Computed values

With r²SCAN, we obtain for an O atom (bonded to 4 In; 3.06 Å from the defect) at an O vacancy (charge 0; the missing O was bonded to 2 In, 1 Ga and 1 Zn; nearest metals In at 1.7 Å, In at 1.9 Å, Zn at 2.6 Å, Ga at 3.2 Å and Ga at 3.3 Å) in amorphous phase of In-Ga-Zn-O with 5:1:3 cation stoichiometry (remark: not checked against measurements; a learned potential made the glass; with the core hole its sign may differ) an initial-state O 1s binding-energy shift (relative to its element's mean in the defect-free film) of -0.05 eV and an initial-state O 1s binding-energy shift (relative to the same atom without the defect) of -0.20 eV. With r²SCAN, we obtain for an O atom (bonded to 2 In and 1 Ga; 3.64 Å from the defect) at an O vacancy (charge +2; the missing O was bonded to 1 In and 2 Ga; nearest metals Ga at 2.1 Å, Ga at 2.2 Å, In at 2.3 Å, Ga at 3.2 Å and In at 3.5 Å) in amorphous In-Ga oxide (In:Ga = 2:1) (remark: not checked against measurements; a learned potential made the glass; without the cell's charged background, about 0.2 eV higher per unit of positive charge; with the core hole its sign may differ) an initial-state O 1s binding-energy shift (relative to its element's mean in the defect-free film) of 0.61 eV and an initial-state O 1s binding-energy shift (relative to the same atom without the defect) of 0.06 eV. Calculations on an O atom (bonded to 2 Ga and 1 Zn; 3.21 Å from the defect) at interstitial H (charge -1; as a hydroxyl; nearest metals Ga at 2.4 Å, Ga at 2.5 Å, In at 2.5 Å, Ga at 3.3 Å and Ga at 3.5 Å) in amorphous phase of In-Ga-Zn-O with 1:4:1 cation stoichiometry with r²SCAN (remark: not checked against measurements; a learned potential made the glass; the structure isn't a minimum in HSE06; metals trap two of the electrons, and in HSE06 such forms are almost never as stable as charge +1; includes a lasting rearrangement of the glass; without the cell's charged background, about 0.2 eV higher per unit of positive charge; with the core hole its sign may differ) yield an initial-state O 1s binding-energy shift (relative to its element's mean in the defect-free film) of -0.30 eV and an initial-state O 1s binding-energy shift (relative to the same atom without the defect) of 0.02 eV. With r²SCAN, we obtain for an O atom (bonded to 2 In and 1 Ga; to 3 In and 1 Ga without the defect; 2.69 Å from the defect) at an O vacancy holding one H (charge -1; as H on metal; the missing O was bonded to 2 In and 1 Ga; nearest metals Ga at 1.6 Å, In at 1.6 Å, In at 2.8 Å, Ga at 3.2 Å and Zn at 3.5 Å) in amorphous phase of In-Ga-Zn-O with 2:1:2 cation stoichiometry (remark: not checked against measurements; a learned potential made the glass; it may ionize in a larger cell; metals trap two of the electrons, and in HSE06 such forms are almost never as stable as charge +1; without the cell's charged background, about 0.2 eV higher per unit of positive charge; with the core hole its sign may differ) an initial-state O 1s binding-energy shift (relative to its element's mean in the defect-free film) of -0.18 eV and an initial-state O 1s binding-energy shift (relative to the same atom without the defect) of -0.24 eV. Calculations on an O atom (bonded to 2 In and 1 Zn; to 3 In and 1 Zn without the defect; 2.87 Å from the defect) at an O vacancy (charge +2; the missing O was bonded to 1 In and 3 Zn; nearest metals Zn at 2.0 Å, Zn at 2.0 Å, In at 2.4 Å, Zn at 2.5 Å and Zn at 2.9 Å) in amorphous phase of In-Ga-Zn-O with 1:3:6 cation stoichiometry with r²SCAN (remark: not checked against measurements; a learned potential made the glass; without the cell's charged background, about 0.2 eV higher per unit of positive charge; with the core hole its sign may differ) yield an initial-state O 1s binding-energy shift (relative to its element's mean in the defect-free film) of -0.06 eV and an initial-state O 1s binding-energy shift (relative to the same atom without the defect) of 0.10 eV. Calculations on an O atom (bonded to 1 In and 2 Zn; 2.96 Å from the defect) at an O vacancy (charge +2; the missing O was bonded to 4 In; nearest metals In at 2.6 Å, In at 2.7 Å, In at 2.7 Å, In at 2.8 Å and Zn at 3.4 Å) in amorphous ternary oxide containing indium and zinc in a mole ratio of 1 to 1 with r²SCAN (remark: not checked against measurements; a learned potential made the glass; includes a lasting rearrangement of the glass; without the cell's charged background, about 0.2 eV higher per unit of positive charge; with the core hole its sign may differ) yield an initial-state O 1s binding-energy shift (relative to its element's mean in the defect-free film) of 0.26 eV and an initial-state O 1s binding-energy shift (relative to the same atom without the defect) of 0.32 eV. With r²SCAN, we obtain for an O atom (bonded to 4 In; 3.88 Å from the defect) at interstitial H (charge -1; as H on metal; nearest metals In at 1.9 Å, In at 2.0 Å, In at 2.7 Å, In at 2.9 Å and In at 3.5 Å) in amorphous In-Ga-Zn oxide (In:Ga:Zn = 4:1:1) (remark: not checked against measurements; a learned potential made the glass; usually not the lowest form at this charge; without the cell's charged background, about 0.2 eV higher per unit of positive charge; with the core hole its sign may differ) an initial-state O 1s binding-energy shift (relative to its element's mean in the defect-free film) of 0.30 eV and an initial-state O 1s binding-energy shift (relative to the same atom without the defect) of -0.12 eV. With r²SCAN, we obtain for an O atom (bonded to 1 In and 2 Ga; 3.30 Å from the defect) at an O vacancy with two H 3.9 and 4.1 Å away (charge 0; as two H on metals; the missing O was bonded to 3 Ga; the metals nearest to the vacant site are Ga at 2.1 Å, Ga at 2.1 Å, Ga at 2.8 Å, Ga at 2.9 Å and Ga at 2.9 Å) in amorphous In-Ga oxide (In:Ga = 1:5) (remark: not checked against measurements; a learned potential made the glass; includes a lasting rearrangement of the glass; with the core hole its sign may differ) an initial-state O 1s binding-energy shift (relative to its element's mean in the defect-free film) of 0.03 eV and an initial-state O 1s binding-energy shift (relative to the same atom without the defect) of -0.21 eV. With r²SCAN, we obtain for an O atom (bonded to 2 Ga and 1 Zn; to 1 In, 2 Ga and 1 Zn without the defect; 2.84 Å from the defect) at interstitial H (charge +1; as a hydroxyl; nearest metals Ga at 2.5 Å, Zn at 2.5 Å, Zn at 2.6 Å, In at 2.8 Å and Ga at 3.0 Å) in amorphous phase of In-Ga-Zn-O with 1:2:1 cation stoichiometry (remark: not checked against measurements; a learned potential made the glass; without the cell's charged background, about 0.2 eV higher per unit of positive charge; with the core hole its sign may differ) an initial-state O 1s binding-energy shift (relative to its element's mean in the defect-free film) of 0.41 eV and an initial-state O 1s binding-energy shift (relative to the same atom without the defect) of -0.39 eV. Calculations on an O atom (bonded to 1 In and 3 Zn; 3.09 Å from the defect) at an O vacancy (charge 0; the missing O was bonded to 1 In, 1 Ga and 2 Zn; nearest metals Ga at 1.4 Å, Zn at 1.6 Å, Zn at 1.7 Å, In at 2.7 Å and Zn at 3.3 Å) in amorphous In-Ga-Zn oxide (In:Ga:Zn = 5:1:6) with r²SCAN (remark: not checked against measurements; a learned potential made the glass; with the core hole its sign may differ) yield an initial-state O 1s binding-energy shift (relative to its element's mean in the defect-free film) of 0.06 eV and an initial-state O 1s binding-energy shift (relative to the same atom without the defect) of 0.05 eV. Calculations on an O atom (bonded to 2 Ga and 1 Zn; 3.78 Å from the defect) at interstitial H (charge -1; as a hydroxyl; nearest metals Ga at 2.5 Å, Zn at 2.5 Å, Zn at 2.5 Å, Zn at 2.6 Å and Ga at 2.7 Å) in amorphous ternary oxide containing gallium and zinc in a mole ratio of 2 to 1 with r²SCAN (remark: not checked against measurements; a learned potential made the glass; metals trap two of the electrons; includes a lasting rearrangement of the glass; without the cell's charged background, about 0.2 eV higher per unit of positive charge; with the core hole its sign may differ) yield an initial-state O 1s binding-energy shift (relative to its element's mean in the defect-free film) of 0.04 eV and an initial-state O 1s binding-energy shift (relative to the same atom without the defect) of -0.02 eV. With r²SCAN, we obtain for an O atom (bonded to 3 In and 1 Zn; 3.00 Å from the defect) at interstitial H (charge -1; as a hydroxyl; nearest metals Zn at 2.4 Å, Zn at 2.5 Å, Ga at 2.9 Å, Ga at 3.2 Å and In at 3.3 Å) in amorphous In-Ga-Zn oxide (In:Ga:Zn = 3:1:2) (remark: not checked against measurements; a learned potential made the glass; it may ionize in a larger cell; metals trap two of the electrons, and in HSE06 such forms are almost never as stable as charge +1; includes a lasting rearrangement of the glass; without the cell's charged background, about 0.2 eV higher per unit of positive charge; with the core hole its sign may differ) an initial-state O 1s binding-energy shift (relative to its element's mean in the defect-free film) of -0.24 eV and an initial-state O 1s binding-energy shift (relative to the same atom without the defect) of -0.38 eV.